DFT results

Calculations on SiH₃F/ZrSi₂(021) (c < a < b setting, Si-terminated) with rev-vdW-DF2 yield a shortest bond from adsorbate Si to surface Zr of 3.30 Å, a shortest bond from adsorbate H to surface Zr of 2.08 Å, a F-Si bond length within the adsorbate of 1.62 Å and a longest Si-H bond length within the adsorbate of 1.53 Å.